cubic diamond (C), divacancy (VC–VC) by HSE06 hybrid DFT → binding energy (positive if they attract) (Fermi level at the valence band's top) 2.98 eV, binding energy (positive if they attract) (Fermi level at mid-gap) 3.26 eV, binding energy (positive if they attract) (Fermi level at the conduction band's bottom) 1.81 eV, binding energy (positive if they attract) (between neutral defects) 3.75 eV
monoclinic HfO2, tin–fluorine defect pair (SnHf–FO) by HSE06 hybrid DFT → binding energy (positive if they attract) (F_O(+1) + Sn_Hf(0) → F_O–Sn_Hf(+1)) 0.09 eV, binding energy (positive if they attract) (F_O(+1) + Sn_Hf(-2) → F_O–Sn_Hf(-1)) 0.88 eV
alpha-quartz SiO2, lithium–vacancy defect pair (Li_i–V_Si) by HSE06 hybrid DFT (remark: the host may rearrange around v_Si–Li_i(0)) → binding energy (positive if they attract) (between neutral defects) 5.47 eV
Si, phosphorus–phosphorus defect pair (PSi–PSi) by HSE06 hybrid DFT → binding energy (positive if they attract) (P_Si(+1) + P_Si(+1) → P_Si–P_Si(+2)) -0.90 eV, binding energy (positive if they attract) (P_Si(+1) + P_Si(+1) + e⁻ → P_Si–P_Si(+1)) -0.18 eV, binding energy (positive if they attract) (P_Si(+1) + P_Si(+1) + 2 e⁻ → P_Si–P_Si(0)) 0.30 eV
monoclinic Ga2O3, titanium–sulfur defect pair (TiGa–SO) by HSE06 hybrid DFT (remark: S_O–Ti_Ga(+5) may not be converged; S_O(+4) may not be converged; the host may rearrange around S_O(+4)) → binding energy (positive if they attract) (Fermi level at the host's own trapped hole's level) -1.28 eV
GaAs, tin–gallium defect pair (SnGa–GaAs) by HSE06 hybrid DFT (remark: Ga_As–Sn_Ga(-1) can rearrange into a lower defect) → binding energy (positive if they attract) (Ga_As(-2) + Sn_Ga(+1) → Ga_As–Sn_Ga(-1)) 1.11 eV
sinoite (Si2N2O), hydrogen–vacancy defect pair (H_i–V_O) by r2SCAN meta-GGA → binding energy (positive if they attract) (v_O(0) + H_i(-1) → v_O–H_i(-1)) 0.96 eV, binding energy (positive if they attract) (v_O(-1) + H_i(-1) → v_O–H_i(-2)) 0.28 eV
cubic BN, hydrogen–silicon defect pair (H_i–Si_B) by r2SCAN meta-GGA → binding energy (positive if they attract) (Si_B(+1) + H_i(+1) → Si_B–H_i(+2)) -0.66 eV, binding energy (positive if they attract) (Si_B(+1) + H_i(-1) → Si_B–H_i(0)) 2.22 eV
monoclinic ZrO2, silicon–lanthanum defect pair (SiZr–LaZr) by PBE0 → binding energy (positive if they attract) (La_Zr(-1) + Si_Zr(+1) → La_Zr–Si_Zr(0)) 1.08 eV, binding energy (positive if they attract) (La_Zr(-1) + Si_Zr(0) → La_Zr–Si_Zr(-1)) 0.70 eV
bixbyite Y2O3, vacancy–fluorine defect pair (VO–FO) by r2SCAN meta-GGA → binding energy (positive if they attract) (F_O(+1) + v_O(+2) → F_O–v_O(+3)) -0.50 eV, binding energy (positive if they attract) (F_O(+1) + v_O(+1) → F_O–v_O(+2)) -0.25 eV, binding energy (positive if they attract) (F_O(+1) + v_O(0) → F_O–v_O(+1)) 0.06 eV, binding energy (positive if they attract) (F_O(0) + v_O(0) → F_O–v_O(0)) 0.18 eV, binding energy (positive if they attract) (F_O(-1) + v_O(-1) → F_O–v_O(-2)) -0.06 eV
GaN, hydrogen–carbon defect pair (H_i–C_N) by r2SCAN meta-GGA → binding energy (positive if they attract) (C_N(-1) + H_i(+1) → C_N–H_i(0)) 1.25 eV
InP, cadmium–cadmium defect pair (CdIn–CdIn) by HSE06 hybrid DFT (remark: the host may rearrange around Cd_In–Cd_In(+1)) → binding energy (positive if they attract) (Cd_In(-1) + Cd_In(-1) + 3 h⁺ → Cd_In–Cd_In(+1)) 0.12 eV
α-Al2O3, hydrogen–magnesium defect pair (H_i–Mg_Al) by HSE06 hybrid DFT → binding energy (positive if they attract) (Fermi level at the valence band's top) 0.59 eV, binding energy (positive if they attract) (Fermi level at mid-gap) 0.75 eV, binding energy (positive if they attract) (Fermi level at the conduction band's bottom) -0.33 eV, binding energy (positive if they attract) (between neutral defects) 6.12 eV
ordered Hf0.5Zr0.5O2 (space group Pc, monoclinic), yttrium–aluminum defect pair (YHf–AlHf), ordered alloy by HSE06 hybrid DFT → binding energy (positive if they attract) (Al_Hf(-1) + Y_Hf(-1) → Al_Hf–Y_Hf(-2)) -0.02 eV
α-CaF2, calcium divacancy (VCa–VCa) by r2SCAN meta-GGA (remark: the host may rearrange around v_Ca–v_Ca(-2)) → binding energy (positive if they attract) (v_Ca(-1) + v_Ca(-1) → v_Ca–v_Ca(-2)) 0.74 eV
4H-SiC, phosphorus–magnesium defect pair (PC–MgSi) by HSE06 hybrid DFT → binding energy (positive if they attract) (Fermi level at the valence band's top) 0.28 eV, binding energy (positive if they attract) (Fermi level at mid-gap) 1.07 eV, binding energy (positive if they attract) (Fermi level at the conduction band's bottom) 1.07 eV, binding energy (positive if they attract) (between neutral defects) 3.23 eV
AlN, zinc–magnesium defect pair (ZnAl–MgAl) by PBE0 → binding energy (positive if they attract) (Mg_Al(0) + Zn_Al(+1) → Mg_Al–Zn_Al(+1)) 0.17 eV, binding energy (positive if they attract) (Mg_Al(0) + Zn_Al(0) → Mg_Al–Zn_Al(0)) 0.13 eV, binding energy (positive if they attract) (Mg_Al(-1) + Zn_Al(0) → Mg_Al–Zn_Al(-1)) 0.21 eV, binding energy (positive if they attract) (Mg_Al(-1) + Zn_Al(-1) → Mg_Al–Zn_Al(-2)) -0.62 eV
MgO, hydrogen–scandium defect pair (H_i–Sc_Mg) by HSE06 hybrid DFT → binding energy (positive if they attract) (Sc_Mg(+1) + H_i(+1) → Sc_Mg–H_i(+2)) -0.35 eV, binding energy (positive if they attract) (Sc_Mg(+1) + H_i(-1) → Sc_Mg–H_i(0)) 1.31 eV
alpha-quartz GeO2, fluorine–aluminum defect pair (FO–AlGe) by HSE06 hybrid DFT (remark: Al_Ge–F_O(-2) is lower with its parts further apart) → binding energy (positive if they attract) (Fermi level at the conduction band's bottom) -0.89 eV
InGaZnO4 (space group P2/m, monoclinic), fluorine–tin defect pair (F_i–Sn_In), ordered alloy by HSE06 hybrid DFT (remark: Sn_In–F_i(+2) can rearrange into a lower defect; Sn_In–F_i can rearrange into a lower defect; F_i can rearrange into a lower defect) → binding energy (positive if they attract) (Fermi level at the valence band's top) -0.63 eV
2H-MoS2 (space group P63/mmc), N on S's site next to a vacancy of S by r2SCAN meta-GGA → binding energy (positive if they attract) (N_S(0) + v_S(0) → N_S–v_S(0)) 0.76 eV, binding energy (positive if they attract) (N_S(-1) + v_S(0) → N_S–v_S(-1)) 0.34 eV
HfSiO4 (space group I4_1/amd, tetragonal), titanium–nitrogen defect pair (TiHf–NO) by PBE0 → binding energy (positive if they attract) (N_O(+3) + Ti_Hf(0) → N_O–Ti_Hf(+3)) 1.49 eV, binding energy (positive if they attract) (N_O(+2) + Ti_Hf(0) → N_O–Ti_Hf(+2)) 0.93 eV, binding energy (positive if they attract) (N_O(+1) + Ti_Hf(0) → N_O–Ti_Hf(+1)) 0.73 eV, binding energy (positive if they attract) (N_O(0) + Ti_Hf(0) → N_O–Ti_Hf(0)) 0.28 eV, binding energy (positive if they attract) (N_O(-1) + Ti_Hf(0) → N_O–Ti_Hf(-1)) 0.67 eV, binding energy (positive if they attract) (N_O(-1) + Ti_Hf(-1) → N_O–Ti_Hf(-2)) -0.40 eV
CdTe, vacancy–iodine defect pair (VCd–ITe) by HSE06 hybrid DFT → binding energy (positive if they attract) (Fermi level at the valence band's top) 0.49 eV, binding energy (positive if they attract) (Fermi level at mid-gap) 0.95 eV, binding energy (positive if they attract) (Fermi level at the conduction band's bottom) 0.95 eV, binding energy (positive if they attract) (between neutral defects) 1.57 eV
bixbyite In2O3 (space group Ia-3), Ge on In's site next to interstitial F by PBE0 (remark: Ge_In–F_i can rearrange into a lower defect; F_i can rearrange into a lower defect) → binding energy (positive if they attract) (Ge_In(+1) + F_i(0) → Ge_In–F_i(+1)) 0.33 eV, binding energy (positive if they attract) (Ge_In(+1) + F_i(-1) → Ge_In–F_i(0)) 0.63 eV
rutile SnO2, vacancy–niobium defect pair (VSn–NbSn) by HSE06 hybrid DFT (remark: the host may rearrange around Nb_Sn–v_Sn(0); Nb_Sn–v_Sn can rearrange into a lower defect; v_Sn(0) can rearrange into a lower defect; the host may rearrange around v_Sn(0); v_Sn can rearrange into a lower defect) → binding energy (positive if they attract) (Fermi level at mid-gap) 1.75 eV, binding energy (positive if they attract) (between neutral defects) 3.17 eV
beta-Si3N4 (space group P63/m), C on Si's site next to a vacancy of N by HSE06 hybrid DFT (remark: C_Si–v_N(-3) can rearrange into a lower defect; C_Si–v_N can rearrange into a lower defect) → binding energy (positive if they attract) (C_Si(-2) + v_N(-1) → C_Si–v_N(-3)) 1.64 eV
hexagonal La2O3 (space group P-3m1), F on O's site next to Sr on La's site by HSE06 hybrid DFT → binding energy (positive if they attract) (F_O(+1) + Sr_La(0) → F_O–Sr_La(+1)) 0.10 eV, binding energy (positive if they attract) (F_O(+1) + Sr_La(-1) → F_O–Sr_La(0)) 0.22 eV, binding energy (positive if they attract) (F_O(-1) + Sr_La(-1) → F_O–Sr_La(-2)) -0.03 eV
ZnO, indium–silver defect pair (InZn–AgZn) by HSE06 hybrid DFT → binding energy (positive if they attract) (Ag_Zn(0) + In_Zn(+1) → Ag_Zn–In_Zn(+1)) 0.15 eV, binding energy (positive if they attract) (Ag_Zn(-1) + In_Zn(+1) → Ag_Zn–In_Zn(0)) 0.51 eV